Calculations on ZrAgInAl (Pmmm) with PET-MAD-S 1.6 (machine-learned potential) yield an arithmetic mean of the Voigt and Reuss shear moduli of 48.09 GPa, a VRH Young's modulus of 122.8 GPa, a Poisson's ratio (Voigt–Reuss–Hill average) of 0.276, an aggregate compressional wave velocity VP of 4.575 km/s, an aggregate shear-wave velocity VS of 2.544 km/s and a Debye characteristic temperature from elastic data of 315.9 K.
Calculations on Li2AgBiCl6 (R3) with PET-MAD-S 1.6+D3(BJ) (machine-learned potential) yield an arithmetic mean of the Voigt and Reuss shear moduli of 11.19 GPa, a VRH Young's modulus of 29.65 GPa, a C11 of 47.76 GPa, a C12 of 25.10 GPa, a C13 of 18.76 GPa and a C33 of 37.48 GPa.
Calculations on Cu2CdSnSeS3 (Cm) with DFT-PBEsol yield an arithmetic mean of the Voigt and Reuss shear moduli of 24.32 GPa, a VRH Young's modulus of 65.54 GPa, a maximum zone-centre vibrational frequency of the computational cell of 328.2 cm^-1, an enthalpy of mixing ΔH_mix from the I-42m end members Cu2CdSnSe4 and Cu2CdSnS4 of 2.284 meV per atom, a Poisson's ratio (Voigt–Reuss–Hill average) of 0.347 and an aggregate compressional wave velocity VP of 4.492 km/s.
With PET-OMAD-S (machine-learned potential), we obtain for CaBeSbH (P3m1) an arithmetic mean of the Voigt and Reuss shear moduli of 36.22 GPa, a VRH Young's modulus of 88.81 GPa, a C11 of 118.8 GPa, a C12 of 34.43 GPa, a C13 of 28.04 GPa and a C33 of 78.39 GPa.
Calculations on VWSe3Te (P3m1) with HSE06+D3(BJ) yield an arithmetic mean of the Voigt and Reuss shear moduli of 43.73 GPa, a VRH Young's modulus of 106.4 GPa, a C11 of 177.5 GPa, a C12 of 53.88 GPa, a C13 of 15.08 GPa and a C33 of 87.68 GPa.
Calculations on GaB2P3 (Imm2) with PET-MAD-S 1.6 (machine-learned potential) yield an arithmetic mean of the Voigt and Reuss shear moduli of 101.7 GPa, a VRH Young's modulus of 242.3 GPa, a Poisson's ratio (Voigt–Reuss–Hill average) of 0.191, a HV (empirical estimate) of 15.36 GPa, an aggregate compressional wave velocity VP of 8.575 km/s and an aggregate shear-wave velocity VS of 5.298 km/s.
Calculations on the Mg-Ti-Cu compound MgTiCu2 (P4/mmm) with PET-OMat-S (machine-learned potential) yield an arithmetic mean of the Voigt and Reuss shear moduli of 39.75 GPa, a VRH Young's modulus of 103.5 GPa, a C11 of 113.2 GPa, a C12 of 80.12 GPa, a C13 of 68.39 GPa and a C33 of 127.1 GPa.
Calculations on the Y-Pd-Cd compound Y3PdCd2 (P4/mmm) with PET-OMat-S (machine-learned potential) yield an arithmetic mean of the Voigt and Reuss shear moduli of 24.86 GPa, a VRH Young's modulus of 66.13 GPa, a C11 of 91.24 GPa, a C12 of 51.85 GPa, a C13 of 54.06 GPa and a C33 of 81.00 GPa.
Calculations on In2AlP2Sb (Cm) with PET-OMat-S (machine-learned potential) yield an arithmetic mean of the Voigt and Reuss shear moduli of 28.63 GPa, a VRH Young's modulus of 73.13 GPa, a Poisson's ratio (Voigt–Reuss–Hill average) of 0.277, a HV (empirical estimate) of 4.324 GPa, an aggregate compressional wave velocity VP of 4.553 km/s and an aggregate shear-wave velocity VS of 2.528 km/s.
Calculations on Sn2CGe (P6_3mc) with PET-MAD-S 1.6 (machine-learned potential) yield an arithmetic mean of the Voigt and Reuss shear moduli of 37.33 GPa, a VRH Young's modulus of 95.40 GPa, a C11 of 116.4 GPa, a C12 of 44.49 GPa, a C13 of 41.01 GPa and a C33 of 164.1 GPa.
With PET-OMAD-S+D3(BJ) (machine-learned potential), we obtain for In6P2As3Sb (P-4m2) an arithmetic mean of the Voigt and Reuss shear moduli of 24.33 GPa, a VRH Young's modulus of 64.20 GPa, a C11 of 96.93 GPa, a C12 of 31.00 GPa, a C13 of 49.28 GPa and a C33 of 79.81 GPa.
Calculations on ordered Ga0.2Al0.8As (I-4m2) with MACE-MPA-0 (machine-learned potential) yield an arithmetic mean of the Voigt and Reuss shear moduli of 34.80 GPa, a VRH Young's modulus of 91.28 GPa, a Poisson's ratio (Voigt–Reuss–Hill average) of 0.312, a HV (empirical estimate) of 5.254 GPa, an aggregate compressional wave velocity VP of 5.701 km/s and an aggregate shear-wave velocity VS of 2.983 km/s.
Calculations on TaNbGe2Si2 (C2/m) with MACE-MPA-0 (machine-learned potential) yield an arithmetic mean of the Voigt and Reuss shear moduli of 104.3 GPa, a VRH Young's modulus of 259.8 GPa, a Poisson's ratio (Voigt–Reuss–Hill average) of 0.246, an aggregate compressional wave velocity VP of 6.054 km/s, an aggregate shear-wave velocity VS of 3.515 km/s and a Debye characteristic temperature from elastic data of 464.9 K.
Calculations on PbGeCl2I2 (P-1) with rVV10 yield an arithmetic mean of the Voigt and Reuss shear moduli of 4.55 GPa, a VRH Young's modulus of 12.47 GPa, a Poisson's ratio (Voigt–Reuss–Hill average) of 0.369, an aggregate compressional wave velocity VP of 2.116 km/s and an aggregate shear-wave velocity VS of 0.964 km/s.
Calculations on InSbS2 (P4/mmm) with DFT-PBEsol yield an arithmetic mean of the Voigt and Reuss shear moduli of 18.20 GPa, a VRH Young's modulus of 50.08 GPa, a C11 of 84.94 GPa, a C12 of 62.13 GPa, a C13 of 44.19 GPa and a C33 of 141.3 GPa.
Calculations on rock-salt SnAs (Fm-3m) (under 2 GPa pressure) with PET-OMAD-S (machine-learned potential) yield an arithmetic mean of the Voigt and Reuss shear moduli of 30.90 GPa, a VRH Young's modulus of 81.91 GPa, a C11 of 153.9 GPa, a C12 of 40.46 GPa, a C44 of 20.07 GPa and a Poisson's ratio (Voigt–Reuss–Hill average) of 0.326.